Simulation summary

- NiLiNaKO₂ (I4̄m2, #119): DFT (PBEsol) cell volume per atom 14.6 Å³/atom
- MnBO₃ (R3̄c, #167): r2SCAN+SOC magnetic moment 0.80 μB/atom
- Cr2PdTe6 (P-31m), +0.5% uniaxial strain along [11-20]: OFR2 magnetic moment 0.58 μB/atom
- AlNi₄Hf₂Mg (P3̄m1, #164), +0.5% biaxial strain in the (10-10) plane: mBEEF density of states within about 0.2 eV of the Fermi energy 0.598 states/eV per atom